Simulation summary

With GGA-PBEsol, we obtain for Y2IrSi2 [P4/mbm] (remark: doubtful: the cell is unstable against strain in DFT) an elastic stiffness coefficient c11 of -222.1 GPa, an elastic stiffness coefficient c12 of 554.6 GPa, an elastic stiffness coefficient c13 of 82.42 GPa, an elastic stiffness coefficient c33 of 222.0 GPa and an elastic stiffness coefficient c44 of 89.53 GPa.
With MACE-MPA-0 (machine-learned potential), we obtain for PtCuAl [P-3m1] an elastic stiffness coefficient c11 of 223.9 GPa, an elastic stiffness coefficient c12 of 128.8 GPa, an elastic stiffness coefficient c13 of 90.10 GPa, an elastic stiffness coefficient c33 of 249.1 GPa and an elastic stiffness coefficient c44 of 16.71 GPa.
With SevenNet-l3i5+D3(BJ) (machine-learned potential), we obtain for Cs₃AgO [P6₃/mmc] an elastic stiffness coefficient c11 of 19.07 GPa, an elastic stiffness coefficient c12 of 8.87 GPa, an elastic stiffness coefficient c13 of 4.20 GPa, an elastic stiffness coefficient c33 of 20.70 GPa, an elastic stiffness coefficient c44 of -1.16 GPa and a max. Γ phonon freq. (computed cell) of 247.2 cm-1.
With PET-MAD-S 1.6 (machine-learned potential), we obtain for Au₄GaSnSb₂ [I4/mmm] an elastic stiffness coefficient c11 of 141.4 GPa, an elastic stiffness coefficient c12 of 53.28 GPa, an elastic stiffness coefficient c13 of 57.09 GPa, an elastic stiffness coefficient c33 of 142.3 GPa and an elastic stiffness coefficient c44 of -4.15 GPa.
With r²SCAN, we obtain for Mg2Pt5As2 [P4/mmm] (remark: doubtful: the cell is unstable against strain in DFT) an elastic stiffness coefficient c11 of 206.4 GPa, an elastic stiffness coefficient c12 of 81.95 GPa, an elastic stiffness coefficient c13 of 149.0 GPa, an elastic stiffness coefficient c33 of 226.9 GPa and an elastic stiffness coefficient c44 of -1.62 GPa.
Calculations on HfNiSi [R-3m] with GGA-PBEsol (remark: doubtful: the cell is unstable against strain in DFT) yield an elastic stiffness coefficient c11 of 257.5 GPa, an elastic stiffness coefficient c12 of 106.9 GPa, an elastic stiffness coefficient c13 of 106.4 GPa, an elastic stiffness coefficient c33 of 244.3 GPa and an elastic stiffness coefficient c44 of -280.5 GPa.
With SevenNet-l3i5 (machine-learned potential), we obtain for VCoPtPd [I-4m2] an elastic stiffness coefficient c11 of 196.4 GPa, an elastic stiffness coefficient c12 of 221.2 GPa, an elastic stiffness coefficient c13 of 162.4 GPa, an elastic stiffness coefficient c33 of 256.9 GPa and an elastic stiffness coefficient c44 of 71.57 GPa.
With SevenNet-l3i5 (machine-learned potential), we obtain for YScPd₂ [Fm-3m] an elastic stiffness coefficient c11 of 124.5 GPa, an elastic stiffness coefficient c12 of 85.35 GPa and an elastic stiffness coefficient c44 of -204.1 GPa.
With EAM (force field), we obtain for Mg₄Pd₂Ag₃ [P-3m1] an elastic stiffness coefficient c11 of 139.2 GPa, an elastic stiffness coefficient c12 of 65.32 GPa, an elastic stiffness coefficient c13 of 45.73 GPa, an elastic stiffness coefficient c33 of 163.8 GPa and an elastic stiffness coefficient c44 of 17.06 GPa.
Calculations on RhNiSi₂ [P4mm] with PET-OMat-S (machine-learned potential) (remark: doubtful: the cell is unstable against strain in DFT) yield an elastic stiffness coefficient c11 of 191.6 GPa, an elastic stiffness coefficient c12 of 195.0 GPa, an elastic stiffness coefficient c13 of 141.7 GPa, an elastic stiffness coefficient c33 of 331.1 GPa and an elastic stiffness coefficient c44 of 106.2 GPa.
Calculations on MgGa₈ [I4/mmm] with SevenNet-l3i5 (machine-learned potential) (remark: doubtful: it relaxed to a cell whose proportions differ from the given one's by over 8%) yield an elastic stiffness coefficient c11 of 44.70 GPa, an elastic stiffness coefficient c12 of 52.57 GPa, an elastic stiffness coefficient c13 of 46.49 GPa, an elastic stiffness coefficient c33 of 46.91 GPa, an elastic stiffness coefficient c44 of -2.99 GPa and a max. Γ phonon freq. (computed cell) of 150.5 cm-1.
Calculations on LiTl₂GaF₆ [P-3m1] with GGA-PBEsol yield an elastic stiffness coefficient c11 of 45.69 GPa, an elastic stiffness coefficient c12 of 24.33 GPa, an elastic stiffness coefficient c13 of 7.13 GPa, an elastic stiffness coefficient c33 of 73.88 GPa and an elastic stiffness coefficient c44 of -0.89 GPa.